{"formula": "O vacancy with 2 N in place of 2 O beside it near the interface of amorphous Al₂O₃ on amorphous SiO₂", "case": "1.2 Å into the a-Al₂O₃ from interface 1", "xc": "HISS", "remark": "one site in one model; the glass itself may hold the carrier; includes a wider rearrangement of the stack; an unsure charge correction; the same calculation in HSE06 missed its lab check", "thermodynamic transition level ε(-2/-4) relative to the valence band maximum of amorphous Al₂O₃ [eV]": 5.71}